TPSS run on Ba3Ca in P4/mmm (remark: doubtful: the average over energy may be far from the value at the Fermi level itself, and can even change the other way) finished: density of states N(E) averaged over approximately EF ± 0.2 eV = 1.501 states/eV per atom
PBEsol+SOC run on ErPt5 in No. 191 (remark: doubtful) finished: density of states N(E) averaged over approximately EF ± 0.2 eV = 1.659 states/eV per atom
DFT-LDA run on AsZr in No. 160 finished: density of states N(E) averaged over approximately EF ± 0.2 eV = 0.261 states/eV per atom, Fermi-surface average of vF = 3.410 10⁵ m/s
HSE03 run on AlB in No. 166 finished: density of states N(E) averaged over approximately EF ± 0.2 eV = 0.182 states/eV per atom, Fermi-surface average of vF = 13.87 10⁵ m/s
MN15-L run on AlTi in No. 51 finished: density of states N(E) averaged over approximately EF ± 0.2 eV = 0.865 states/eV per atom, Fermi-surface average of vF = 2.386 10⁵ m/s
DFT (PBEsol) run on PbSiSn2 in No. 156, under 3 GPa finished: density of states N(E) averaged over approximately EF ± 0.2 eV = 0.193 states/eV per atom
HSE12s run on Al5N2P2Sb in R3m, +1.5% uniaxial strain along [11-20] (remark: doubtful) finished: density of states N(E) averaged over approximately EF ± 0.2 eV = 0.143 states/eV per atom
BEEF-vdW run on Ga2La in No. 141 finished: density of states N(E) averaged over approximately EF ± 0.2 eV = 0.750 states/eV per atom
r²SCAN+SOC run on Al4IrPd3 in No. 123 finished: density of states N(E) averaged over approximately EF ± 0.2 eV = 0.265 states/eV per atom
HSE06 hybrid DFT run on Al3Si2 in No. 166, constrained to the Ga2Al3 lattice finished: density of states N(E) averaged over approximately EF ± 0.2 eV = 0.350 states/eV per atom
rVV10 run on 1T-NbTe2 in P-3m1, -0.5% uniaxial strain along [1-100] finished: density of states N(E) averaged over approximately EF ± 0.2 eV = 0.718 states/eV per atom, Fermi-surface average of vF = 4.104 10⁵ m/s, strain energy = 0.164 meV per atom, tension-positive uniaxial stress = -0.402 GPa
r²SCAN+rVV10+SOC run on AuPd2Zn in No. 139 finished: density of states N(E) averaged over approximately EF ± 0.2 eV = 0.263 states/eV per atom, Fermi-surface average of vF = 8.731 10⁵ m/s
DFT (PBEsol) run on MoNbPtTi in No. 216, constrained to the TiNbMoCo lattice finished: density of states N(E) averaged over approximately EF ± 0.2 eV = 0.840 states/eV per atom, Fermi-surface average of vF = 3.716 10⁵ m/s
r²SCAN+rVV10 run on Ta2V3Co in R-3m finished: density of states N(E) averaged over approximately EF ± 0.2 eV = 1.131 states/eV per atom
SCAN run on ZrAu2Al in Fm-3m finished: density of states N(E) averaged over approximately EF ± 0.2 eV = 0.291 states/eV per atom, Fermi-surface average of vF = 7.897 10⁵ m/s
WC run on TiZn4Zr in No. 216 finished: density of states N(E) averaged over approximately EF ± 0.2 eV = 0.701 states/eV per atom, DOS spin polarization near EF = -24.68 %, largest local magnetic moment (spin contribution) = 1.057 μ_B
MS0 run on C4HfMo2Ta in No. 65 finished: density of states N(E) averaged over approximately EF ± 0.2 eV = 0.400 states/eV per atom
r²SCAN+SOC run on AgEuFSe in No. 129, ε_[110] = +3%, uniaxial finished: density of states N(E) averaged over approximately EF ± 0.2 eV = 1.316 states/eV per atom, largest local magnetic moment (spin contribution) = 6.517 μ_B, largest magnitude of the atomic orbital moment μL = 0.172 μ_B
DFT (PBEsol) run on O4Sr in No. 15 finished: density of states N(E) averaged over approximately EF ± 0.2 eV = 1.055 states/eV per atom
SCAN run on CdSiSr in No. 194, constrained to the SrZnSi lattice finished: density of states N(E) averaged over approximately EF ± 0.2 eV = 0.310 states/eV per atom
PBEsol+SOC run on C6K2RuTi in No. 225 finished: density of states N(E) averaged over approximately EF ± 0.2 eV = 0.479 states/eV per atom
DFT-LDA run on InSc7 in No. 225 finished: density of states N(E) averaged over approximately EF ± 0.2 eV = 1.382 states/eV per atom
r2SCAN meta-GGA run on CNO2Y4 in No. 139 finished: density of states N(E) averaged over approximately EF ± 0.2 eV = 0.175 states/eV per atom
BEEF-vdW run on Al5Cu3 in No. 38 finished: density of states N(E) averaged over approximately EF ± 0.2 eV = 0.330 states/eV per atom